DFT results

4H-SiC (P63mc, no. 186), palladium substitutional on carbon (Pd_C), 4H, hexagonal C site, charge state +2 | PBEsol (partly with r2SCAN force constants) + T-matrix (remark: not checked against measurements; the defect's scattering is probably a little low; a weak resonance can come from the cell's size; from a small supercell, whose images affect the defect strongly) | resonant phonon-scattering frequency: 1.9 THz